Ru2Al3 (I4/mmm, No. 139), unsupported 0.22-nm-thick nanosheet with (110) faces, made, 1-atomic-layer slab, [1-10] transport direction, 300 K by RPBE on rescaled r2SCAN geometries (remark: not checked against measurements) → ballistic conductance per unit width at E − EF = -0.2 eV 3.49 G₀/nm, ballistic conductance per unit width at E − EF = -0.1 eV 3.77 G₀/nm, ballistic conductance per unit width at E − EF = +0.1 eV 3.83 G₀/nm, ballistic conductance per unit width at E − EF = +0.2 eV 3.62 G₀/nm
a 5-atom Ni cluster on bare CoSi2(111), ending in a Si-Co-Si trilayer, lowest flat-lying form by r2SCAN+rVV10 (remark: the flat form isn't level) → shortest Ni-Ni bond length in the cluster 2.43 Å, shortest bond length to surface Si 2.23 Å, net Bader charge of the cluster -1.12 e, net Hirshfeld spin moment of the cluster 1.3 μ_B, adhesion energy relative to the free cluster frozen in its supported geometry (positive = bound) 17.95 eV
wurtzite AlN with P on 2.08% of the anion sites, stress-free, Al48PN47 cell, lowest unconstrained path found for polarization reversal in 48 formula units by r2SCAN+rVV10 → volume per cation at the transition state 21.46 Å^3, c/a ratio at the saddle point 1.616, computed bandgap energy (at the transition state) 3.76 eV
reconstructed clean m-HfO2(001) surface, subsequently with O exchanged for 2 F (5.7 per nm²), recoil ejection of HfF4 from the surface, outward normal recoil on the HfF4 moiety as a whole, bridging ligands shared with neighbours included, surface coordination 3 Hf-O/3 F-Hf, Hf 1.69 Å down from the highest atom, 1.06 nm² surface cell, 0 K by r2SCAN+rVV10 on r2SCAN geometries (remark: not checked against measurements) → ΔE for removal of neutral HfF4 to infinity (all atoms frozen) 11.26 eV
otherwise Cl-covered Ge(001)-2×1, reaction Br* + H* → HBr(g) (recombinative desorption) at the two atoms of one dimer (Ge-Br and Ge-H), 2.56 nm² cell by r2SCAN+rVV10 (remark: this method missed its lab check on barriers) → energy barrier 1.60 eV, reverse activation energy from the adsorbed products 0.06 eV, maximum uphill energy along the full pathway through desorption, from any state to any later one 2.16 eV
trigonal lithium niobate, Ir substituting for Li (IrLi) by DD-RSH-CAM → nearest-neighbour Ir–O distance, charge state -3 1.99 Å, off-center displacement of Ir (charge state -3) 1.00 Å, nearest-neighbour Ir–O distance, charge state -4 1.97 Å, off-center displacement of Ir (charge state -4) 1.03 Å
Sr,Ta-codoped polar orthorhombic HfO2 (Pca2₁) with 6.25% Sr and 12.5% Ta on the cation sites, fully relaxed, one Hf26Ta4Sr2O64 special quasirandom structure (SQS), single-domain, x_1 along the long axis and x_3 along P, with P referenced to fluorite by LDA (remark: not checked against measurements) → elastic constant C44 86 GPa, elastic constant C55 86 GPa, elastic constant C66 123 GPa
dissociation of adsorbed RhCl(PF3)2 into adsorbed Rh(PF3)2 and Cl on Si-precovered Rh(211) (4.5 Si atoms per nm²), periodic surface cell of 1.78 square nanometres by RPBE//rev-vdW-DF2 (remark: the barrier may be far too high, as the path may not begin at the reactant's lowest pose; the barrier may be far too high, as the top wasn't joined to the reactant; no saddle, as the path falls straight to the products) → E_max of the proposed path vs. gas-phase reactant -2.16 eV
Zn2SnO4 (P4122) with In on 12.5% of the Zn sites (3.1×10²¹ cm⁻³), periodic array of neutral dopants, site beside 4 O, at the undoped r2SCAN lattice, site symmetry 2, no spin-orbit coupling by r²SCAN (remark: not checked against measurements; another form is close in energy, and other methods may prefer it) → EF − E_CBM of the pure host at equal electron concentration with a homogeneous compensating background charge 1.935 eV
the reaction CCHCHCHC* → CCHCHCC* + H* on Al/Ru-terminated RuAl(110) by harmonic transition-state theory on rev-vdW-DF2 (remark: this method missed its lab check on barriers) → log10 of the forward rate coefficient in s⁻¹ at 200 °C 1.2, log10 of the forward rate coefficient in s⁻¹ at 300 °C 3.3, log10 of the forward rate coefficient in s⁻¹ at 400 °C 4.8, log10 of the reverse reaction rate per site in s⁻¹ at unit coverages and 300 °C 5.0
4H-silicon carbide, Cd substituting for Si (CdSi), 4H polytype, charge +1, spin 3/2, on the hexagonal site of Si, about C3v symmetry, nucleus: C with 4 Si at 1.88 to 1.89 Å, 2.88 Å from the atom with the most spin, mean of 3 alike, the lower in isotropic coupling's size of 2 such by DD-PBE0 on HSE06 geometries → A_iso(¹³C) 3.01 MHz, dipolar ¹³C hyperfine coupling constant T (A∥ = a_iso + 2T) 1.66 MHz, net spin within the atom's Voronoi cell 0.045 electrons
gallium nitride (F-43m, No. 216), sheared along [1-10] on (111), cell otherwise free to relax by PBEsol → shear force per unit deformed area at 21% shear strain 12.7 GPa, shear force per unit deformed area at 24.5% shear strain 14.0 GPa, shear force per unit deformed area at 28% shear strain 15.1 GPa, shear force per unit deformed area at 31.5% shear strain 16.0 GPa, shear force per unit deformed area at 35% shear strain 16.6 GPa, shear force per unit deformed area at 38.5% shear strain 16.4 GPa
single silicon adatom on a bare TiC(100) surface by RPBE (remark: not checked against measurements) → adsorption energy relative to the free atom (negative = bound) -3.439 eV
hydrogenation of iPr-amd by HCOOH to HiPr-amd and HCOO on cobalt (0001) (all species adsorbed), HiPr-amd: N,N'-diisopropylacetamidine, iPr-amd: N,N'-diisopropylacetamidinate by optB88-vdW//rev-vdW-DF2 (remark: the same calculation in rev-vdW-DF2 missed its lab check) → E_act vs. separately adsorbed reactants 0.35 eV
Pca2₁ HfO2 with 6.25% Y on cation sites and compensating vacancies on 1.56% of O sites, dopants filling adjacent cation planes perpendicular to the b axis in turn, relaxed lattice, Hf30Y2O63 simulation cell by r2SCAN+rVV10 → mass density 10.142 g/cm3, effective phonon frequency of the polar modes 303 1/cm
amorphous In-Zn-O with In:Zn = 1:2, 13 O atoms (those within 4 Å of the defect) at an O vacancy holding one H (charge +1; as H on metal; the missing O was bonded to 1 In and 3 Zn; nearest metals Zn at 1.7 Å, In at 1.9 Å, Zn at 2.2 Å, Zn at 2.7 Å and In at 3.3 Å) by r²SCAN (remark: not checked against measurements; a learned potential made the glass; without the cell's charged background, about 0.2 eV higher per unit of positive charge) → mean initial-state chemical shift in O 1s binding energy with respect to the same sites in the defect-free host 0.08 eV
hydroxylated alpha-Al2O3 (0001) carrying 15.3 × 10¹⁴ bridging OH/cm², band of the Al-O stretch of OH bonded to two Al (one mode per cell) at the reacting site after the step O-H* + RuCp2 → O-Ru(C5H5)* + CpH, slab model with a cell area of 1.4 nm² by r2SCAN+rVV10 (remark: such values missed their lab check in r2SCAN+rVV10; the product may have lower forms; less sure, as it couples to atoms that were held) → harmonic frequency ω 628 1/cm
free-standing 2H-MoTe2 monolayer containing Ti_Mo beside V_Te by HSE06 (remark: a lower bound, as the guest's own compounds aren't counted; not checked against measurements) → uncharged-defect formation energy (Mo-rich, μ_Ti from bulk hcp Ti) 1.01 eV, uncharged-defect formation energy (Te-rich, μ_Ti from bulk hcp Ti) 0.51 eV
zinc-blende SiGe (F-43m), interstitial Mn, an ordered alloy, charge +1, spin 2, about C3v symmetry, nucleus: Ge with 4 Si at 2.39 to 2.40 Å, 4.9 Å from the atom with the most spin, mean of 3 alike by HSE06 → net spin within the atom's Voronoi cell 0.012 electrons, site-projected net spin of s character (PAW sphere) 0.002 electrons, p-projected spin magnetization within the atom's PAW sphere 0.008 electrons
β-Si3N4(0001) surface terminated with 6.0 NH2 and 6.0 NH per nm², band of the Si-N stretch of NH2 bonded to Hf and Si (mixed with the Si-N stretch of NH bonded to Hf and Si; symmetric Si-N stretch of N bonded to Hf and two Si; the higher in wavenumber of 2 such; 2 modes per cell) at the reacting site after the step N-H* + N-HfCl3* → (N)2HfCl2* + HCl (earlier: HfCl4 binds at N-H and loses Cl as HCl), slab model with a cell area of 1.5 nm² by r2SCAN+rVV10 (remark: such values missed their lab check in r2SCAN+rVV10; the product may have lower forms) → intensity-weighted centroid of the harmonic frequencies 817 1/cm, harmonic frequency with H replaced by D 801 1/cm
gaseous InO2, name: indium dioxide by binary-encounter-Bethe (BEB) theory on Hartree-Fock orbitals with an ωB97M-V threshold (remark: this method missed its lab check) → maximum of the total ionization cross section σ_ion(E) for electron collisions 6.91 Å²
amorphous Ga-Zn-O with Ga:Zn = 2:1, O atom (bonded to 3 Ga; 3.81 Å from the defect) at interstitial H (charge -1; as a hydroxyl; nearest metals Ga at 2.4 Å, Zn at 2.5 Å, Zn at 3.1 Å, Ga at 3.1 Å and Zn at 3.2 Å) by r²SCAN (remark: such values missed their lab check; a learned potential made the glass; it may ionize in a larger cell; metals trap two of the electrons) → ¹⁷O NMR quadrupolar coupling parameter C_Q 4.72 MHz, electric-field-gradient (EFG) asymmetry η 0.46
In-Ga-Zn oxide (amorphous, 2:3:1 metal atomic ratio), O atom (bonded to 2 Ga and 1 Zn; 3.13 Å from the defect) at interstitial H (charge -1; as a hydroxyl; nearest metals Zn at 2.3 Å, Ga at 2.5 Å, In at 2.7 Å, In at 3.0 Å and Ga at 3.1 Å) by LAK on r2SCAN geometries (remark: such values missed their lab check; a learned potential made the glass; it may ionize in a larger cell; metals trap two of the electrons, and in HSE06 such forms are almost never as stable as charge +1; includes a lasting rearrangement of the glass) → ¹⁷O NMR quadrupolar coupling parameter C_Q 5.31 MHz
gas-phase reaction HfCp2Cl2 + cyclo[CH2SiH2CH2SiH2] → Hf(CH2SiH2CH2SiH2(cyclo[CHCHCHCHCH]))CpCl2, second reactant: a molecular model of a carbosilane ring of two Si; surface modeled: a low-k organosilicate by transition-state theory with Eckart tunneling on ωB97M-V//ωB97X-D3(BJ) (remark: not checked against measurements; another of the model's groups binds in the highest saddle, which may lie too low) → base-10 logarithm of the high-pressure-limit probability of reaction per collision at 100 °C -36.0, base-10 logarithm of the high-pressure-limit probability of reaction per collision at 200 °C -29.8, base-10 logarithm of the high-pressure-limit probability of reaction per collision at 300 °C -25.8, base-10 logarithm of the high-pressure-limit probability of reaction per collision at 400 °C -22.9
clean GaAs(110) slab, surface As atom (bonded to 3 Ga, and to Al of the adsorbate; 0.1 Å below the adsorbate-free surface's top heavy atom; one of 2 alike) beside the adsorbed product of the step AlMe3 → AlMe2* + Me*, coverage 0.74 × 10¹⁴ cm⁻² by HSE06 ΔSCF on r2SCAN+rVV10 geometries (remark: its lab check passed, but had no case like this; the product may have lower forms) → ΔEB(As 3d5/2) relative to the substrate line -0.07 eV
clean Cu(100) surface, recoil ejection of Cu from the surface, Cu recoil of 6.872 eV, one trajectory, polar 25° from the outward normal, azimuth random among open directions, the Cu being the highest atom with 8 bonds to surface Cu atoms, 1.01 nm² cell, 0 K by r2SCAN molecular dynamics (remark: may be off, as the trajectory didn't conserve energy well) → force on copper directed back towards the surface at 117.27 fs 1.08 eV/Å, force on copper directed back towards the surface at 146.77 fs 0.47 eV/Å, force on copper directed back towards the surface at 177.78 fs 0.25 eV/Å
a shorted capacitor of polar (Pca21) Hf0.5Zr0.5O2 (001) between Pt(110) electrodes, 8 cation planes thick, ordered alloy, fcc Pt strained to fit the film, abrupt single-domain model, polarization counted from cubic fluorite by PBEsol on r2SCAN+rVV10 geometries (remark: not checked against measurements; the electrode is strained by up to 5.7%; an electrode reconstructed) → electric field across the film thickness (negative when opposing the polarisation) 4.6 MV/cm
unsupported (100) nanosheet comprising 8 cationic layers of t-Hf0.5Zr0.5O2 (P42/nmc), indexing cell: 3.6 × 3.6 × 5.2 Å, cation order: alternating Hf/Zr planes, HCl coverage: 1 per 37 Å² cell on each face by r2SCAN+rVV10 (remark: not checked against measurements) → average cation–Cl bond length for surface Cl coordinated to 1 cation 2.41 Å, ⟨q_Bader⟩ for surface Cl coordinated by 1 cation -0.68 e, average bond length of 3-fold coordinated surface O 2.09 Å, ⟨q_Bader⟩ of surface O_3c -1.30 e, average metal–OH bond length of surface μ_2-OH 2.21 Å, mean QTAIM charge of surface OH with 2 nearest-neighbour cations -0.71 e
clean rutile GeO2(110) slab, ordered monolayer of the thiol C8H18S (R-SH → RS* + H*, R = octyl, H* on a surface anion) by optB88-vdW on rev-vdW-DF2 geometries (remark: not checked against measurements; sensitive to the slab's thickness; a small difference, which magnifies errors) → differential reaction energy per molecule from 2.80 to 3.74 molecules/nm² (negative = favorable) -1.4 eV
NbC (Fm-3m), Ge migration by the vacancy mechanism, on C's site, paired with a vacancy of C by r²SCAN → Bader charge on Ge in the most stable configuration -1.01 e, Ge magnetic moment in the lowest-energy configuration 0 μ_B, relaxation volume in the lowest-energy state 12.0 Å^3, closest Ge-Nb contact in the lowest-energy structure 2.44 Å, closest Ge-C contact in the lowest-energy structure 3.17 Å
rock salt Al0.67Sc0.33N with Hf on 4.17% of the cation sites and C on 4.17% of the anion sites, stress-free, one quasi-random Al30Sc16Hf2C2N46 cell by PBEsol (remark: the same calculation in r2SCAN+rVV10 missed its lab check) → energy relative to the wurtzite phase 26.5 meV per formula unit
Lu2Ni2Al (Immm, No. 71) by RPBE (remark: not checked against measurements) → Sharvin conductance per unit area through the (001) plane 0.528 ×10¹⁵ S/m², Sharvin conductance per unit area through the (100) plane 0.676 ×10¹⁵ S/m², Sharvin conductance per unit area through the (010) plane 0.375 ×10¹⁵ S/m², Sharvin conductance per unit area through the (110) plane 0.601 ×10¹⁵ S/m², Sharvin conductance per unit area through the (101) plane 0.688 ×10¹⁵ S/m², Sharvin conductance per unit area through the (011) plane 0.426 ×10¹⁵ S/m²